HSE06 on a learned potential's paths gives interstitial Al diffusion in InAlP2 [P-4m2] (ion charge: 3, path: the easiest) a migration barrier of 1.67 eV.
RPA+ on HSE06's orbitals gives B migration by the interstitial mechanism in TiO2 (rutile, charge +3) (remark: this method missed its lab check) an activation energy for migration along [0 0 1] of 0.73 eV.
r2SCAN predicts that interstitial Be diffusion in ordered zinc-blende SiGe (doubly positive) has a three-dimensional diffusion barrier of 0.08 eV.
RPA+ on r2SCAN's orbitals gives interstitial Ge diffusion in gallium nitride (net charge +4) (remark: In r2SCAN a form with the displaced host atom further from the guest, or the host further rearranged, lies up to 0.5 eV below the lowest compact form; this method missed its lab check) a migration barrier in the (0 0 1) plane of 1.92 eV.
RPA+ on HSE06's orbitals gives interstitial Li diffusion in bulk 2H-molybdenum disulphide (singly positive) (remark: The program warned of gap_may_close; this method missed its lab check) a migration barrier in the (0 0 1) plane of 0.53 eV.
RPA+ on r2SCAN's orbitals predicts that interstitial N diffusion in θ-aluminum oxide (triply negative) (remark: this method missed its lab check) has an activation energy for migration along [0 1 0] of 1.47 eV.
HSE06 gives interstitial Al diffusion in gallium arsenide (singly positive) a three-dimensional diffusion barrier of 1.45 eV.
r2SCAN+U on a learned potential's paths predicts that La migration by the vacancy mechanism in La4Ni3O8 [I4/mmm] (charge: 3, path: the easiest) has a migration barrier of 3.32 eV.
RPA+ on HSE06's orbitals predicts that interstitial Hf diffusion in zinc oxide (net charge +4) (remark: this method missed its lab check) has a migration barrier in the (0 0 1) plane of 1.98 eV.
HSE06 gives interstitial vanadium diffusion in bixbyite indium(III) oxide (triply positive, unpaired electrons: 2) (remark: this method missed its lab check) a three-dimensional diffusion barrier of 1.62 eV.
CCSD(T) embedded in RPA+ gives Ga-vacancy-assisted migration of Ga-site Si in gallium phosphide (doubly negative) (remark: this method missed its lab check) a three-dimensional diffusion barrier of 2.58 eV.
r2SCAN+rVV10 on a learned potential's paths predicts that Mg vacancy migration in MgCdTe2 [Pmc21] (ion charge: 2, path: the easiest) has a migration barrier of 0.85 eV.
r2SCAN on a learned potential's paths gives La vacancy migration in lanthanum(III) tungstate [C2/c] (ion charge: 3, path: the easiest) a migration barrier of 1.59 eV.
HSE06 predicts that Zn-vacancy-assisted migration of Zn-site Be in zinc selenide (doubly negative) has a three-dimensional migration energy of 1.69 eV and an energy of the highest-lying transition state in which the impurity atom moves of 1.69 eV.
r2SCAN predicts that interstitial B diffusion in 4H-silicon carbide (singly positive) has a migration barrier in the (0 0 1) plane of 0.94 eV and an upper limit on E_mig for 3D diffusion of 1.52 eV.
HSE06 gives interstitial C diffusion in orthorhombic yttrium fluoride (net charge +4) a migration barrier E_m in the [0 1 0] direction of 2.12 eV.